Simulation summary

MACE-MPA-0 (machine-learned potential) run on AgIn2AsS4 (space group Pmn21) (remark: doubtful: it relaxed to a cell whose proportions differ from the given one's by over 8%; without LO-TO splitting) finished: maximum zone-center phonon frequency (no LO-TO splitting) = 347 cm^-1
mBEEF run on BaFeTeO6 (space group P312) finished: harmonic average of the effective mass of holes over crystal directions = 3.877 m_e, highest spin magnetic moment among all atomic sites = 1.731 μB
BEEF-vdW run on Pt4NiAg (space group P4/mmm), alternating spin-up and spin-down (110) planes (remark: doubtful: it includes the strain energy of another functional's geometry) finished: total energy relative to the FM-initialised calculation = 70.82 meV per Ni atom
hybrid DFT (HSE06) run on Sr3In2Cu2O5Se2 (space group I4/mmm) finished: calculated Eg (direct) = 1.374 eV
DFT (r2SCAN) run on ordered Ta0.5Nb0.5Co2 (space group P-3m1), P-3m1-ordered, unlike-pair fraction 38% finished: heat of formation = -0.10 eV/atom
PET-OMat-S (machine-learned potential) run on ZrIrAs (space group P4/nmm) finished: compression modulus = 132 GPa
DFT (LDA) run on TiMo3 (space group Fm-3m), biaxial ε∥ = +2%, (111) plane finished: DOS within ~0.2 eV of EF = 0.822 states/eV per atom, mean magnitude of the group velocity on the Fermi surface = 5.476 10⁵ m/s
DFT (r2SCAN) run on 9R-BaRuO3 (space group R-3m), biaxial ε∥ = -1%, (0001) plane finished: strain perpendicular to the (0001) plane = 0.579 %
DFT-PBEsol run on MnGaGe (space group P4/nmm), +3.6% biaxial strain in the (001) plane, other dimensions held (remark: doubtful) finished: average nearest-neighbor distance = 2.515 angstrom, shortest Ge–neighbor distance in the first coordination shell = 2.494 angstrom
DFT (r2SCAN) run on ordered Sn0.6Si0.4 (space group R-3m), under 0.5 GPa pressure finished: DOS within ~0.2 eV of EF = 0.029 states/eV per atom
DFT (r2SCAN) run on PbZn4Te5 (space group R-3m), under 1 GPa pressure finished: unit cell dimension a = 4.117 angstrom, lattice parameter c = 51.13 angstrom, density = 7.344 g/cm3, average nearest-neighbor distance = 2.885 angstrom, shortest Pb–neighbor distance in the first coordination shell = 3.165 angstrom, distance from Pb to its farthest first-shell neighbor = 3.165 angstrom
AM05 run on Sc5Hf3N8 (space group R-3m) finished: DOS within ~0.4 eV of EF = 0.201 states/eV per atom